| Compound | Case | Functional | A_iso(¹³C) [MHz] | Dipolar ¹³C hyperfine coupling constant T (A∥ = a_iso + 2T) [MHz] | Spin density integrated over the atom's Voronoi cell [electrons] |
|---|---|---|---|---|---|
| cubic diamond (carbon) | substitutional Ni, charge +1, spin 1/2, about C2v symmetry, nucleus: C with 3 C at 1.47 to 1.52 Å and 1 Ni at 1.75 Å, 1.75 Å from the atom with the most spin, mean of 2 alike | DD-PBE0 on HSE06 geometries | 36.1 | 28.9 | 0.226 |